Relaxed structures from a DFT study of Al on La's site next to F on O's site in La2O3 (P-3m1); on the O site with 6 La at 2.73 Å

They can include metastable forms, forms that only their symmetry keeps from distorting, and reference structures, such as a clean host or a free molecule. Many lattices were held, and may come from another functional. Learned potentials proposed many of the starting structures, and made any amorphous part.

A supercell with the defect (1 Al, 1 F, 47 La and 71 O atoms, charge +1), relaxed in r2SCAN:
120
Lattice="0 13.6321 0 11.8057 -6.816 0 0 -6.816 -12.254" pbc="T T T"
O 9.847 -10.22 -12.23
F 5.902 -3.138 -12.179
O 0.012 -0.022 -12.234
O 11.794 -0.022 -12.234
O 1.958 3.413 -12.23
O 3.624 -6.937 -12.124
O 8.181 -6.936 -12.125
La 5.903 -7.901 -10.801
La 3.879 -4.612 -10.762
La 7.927 -4.612 -10.762
La 2.004 -1.14 -10.769
La 9.802 -1.14 -10.769
La 3.902 2.335 -10.76
La 7.903 2.334 -10.761
La 11.787 -11.396 -10.744
La 9.877 -7.959 -10.732
La 5.903 -1.037 -10.72
La 0.019 2.236 -10.744
La 1.929 5.673 -10.732
O 5.903 -5.631 -10.16
O 7.855 -9.076 -10.064
O 0.081 -2.327 -10.103
O 3.97 -2.303 -10.116
O 7.836 -2.303 -10.117
O 11.724 -2.327 -10.103
O 1.991 1.131 -10.098
O 9.815 1.131 -10.098
O 5.903 1.236 -10.122
O 3.951 4.556 -10.063
O 1.935 -5.661 -10.025
O 9.871 -5.662 -10.026
O 11.787 -11.371 -8.271
O 5.903 -7.89 -8.341
O 3.923 -4.568 -8.306
O 7.883 -4.568 -8.306
O 1.983 -1.143 -8.33
O 5.903 -1.074 -8.299
O 9.822 -1.143 -8.33
O 0.019 2.261 -8.271
O 3.927 2.296 -8.286
O 7.879 2.296 -8.287
O 9.879 -7.953 -8.247
O 1.927 5.679 -8.246
La 3.936 -2.286 -7.68
La 7.87 -2.286 -7.68
La 5.903 1.192 -7.676
La 3.948 4.591 -7.664
La 7.857 4.591 -7.664
La 5.903 -5.657 -7.648
La 9.85 -5.674 -7.61
La 0.033 -2.29 -7.645
La 11.772 -2.291 -7.645
La 1.978 1.117 -7.648
La 9.827 1.117 -7.649
La 1.956 7.958 -7.61
O 5.903 -3.372 -6.154
O 5.903 3.492 -6.169
O 7.848 -6.83 -6.096
O 2.004 -3.374 -6.118
O 9.801 -3.374 -6.118
O 0.063 0.005 -6.07
O 3.896 0 -6.15
O 7.909 0 -6.15
O 11.742 0.005 -6.069
O 1.98 3.387 -6.074
O 9.825 3.387 -6.075
O 3.958 6.803 -6.097
La 5.903 -1.128 -4.751
La 3.906 2.307 -4.741
La 7.899 2.307 -4.741
La 9.848 -7.951 -4.616
La 3.93 -4.514 -4.582
La 7.876 -4.513 -4.582
La 1.978 -1.128 -4.621
La 9.828 -1.128 -4.621
La 0.038 2.263 -4.583
La 11.768 2.262 -4.583
La 1.958 5.681 -4.617
La 5.903 5.698 -4.623
O 5.903 1.166 -4.178
O 9.84 -5.668 -3.949
O 4.013 -2.225 -3.926
O 7.792 -2.225 -3.926
O 2.049 1.179 -3.909
O 9.756 1.179 -3.909
O 0.001 4.536 -3.949
O 3.919 4.505 -3.932
O 7.886 4.505 -3.932
O 11.804 4.537 -3.949
O 1.966 7.963 -3.95
O 5.903 7.975 -3.937
Al 5.903 1.171 -2.366
O 1.958 -1.145 -2.205
O 9.847 -1.145 -2.205
O 1.988 5.669 -2.164
O 5.903 5.673 -2.177
O 9.817 5.669 -2.163
O 7.872 -4.487 -2.134
O 5.903 -0.611 -2.125
O 4.373 2.078 -2.107
O 7.432 2.078 -2.107
O 0.04 2.254 -2.137
O 11.766 2.253 -2.138
O 3.934 9.145 -2.134
La 3.937 4.512 -1.55
La 9.844 -5.664 -1.51
La 11.799 -2.275 -1.516
La 3.98 -2.145 -1.508
La 7.826 -2.145 -1.508
La 2.084 1.117 -1.498
La 9.722 1.118 -1.499
La 7.869 4.511 -1.55
La 1.963 7.968 -1.511
La 5.903 7.966 -1.514
La 0.007 11.357 -1.516
O 5.903 -3.191 -0.094
O 2.133 3.327 -0.101
O 9.674 3.327 -0.101
O 3.963 6.793 -0.013
O 7.842 6.795 -0.013
